First-principles data

Compound; Space group; Case; Theory; Remark; Initial-state Si 2p binding-energy shift from the perfect crystal (mean over 2 atoms 3.4 Å from the defect's centre) [eV]; Initial-state Si 2p binding-energy shift from the perfect crystal (mean over 2 atoms 4.1 Å from the defect's centre) [eV]; Initial-state Si 2p binding-energy shift from the perfect crystal (mean over 2 atoms 4.4 Å from the defect's centre) [eV]
4H-SiC; P63mc; As on Si's site next to Ga on Si's site, 4H polytype, charge 0, on the Si site with 4 C at 1.88 to 1.89 Å and the Si site with 4 C at 1.89 to 1.90 Å; r2SCAN; such values missed their lab check; -0.19; -0.22; -0.22